Compound; Space group; System; Theory; Ionization potential [eV]
(100) Zn₅SSe₂Te₂ surface; I-4m2, tetragonal; slab thickness = 4.1 Å; r2SCAN+D4; 5.36